Simulation summary

* Sc₅Ni₄Ga [No. 123]: r2SCAN meta-GGA phonon energy below which half of the resistivity at 77 K lies 11 meV
* Ta4WMo [P4/mmm]: r2SCAN meta-GGA phonon energy below which half of the resistivity at 77 K lies 15 meV